Simulation summary

Compound & Space group & Functional & Elastic tensor component C$_{46}$ [GPa] \\
\hline
potassium yttrium polyphosphate & P2$_{1}$ & DFT-r2SCAN & -3.9 \\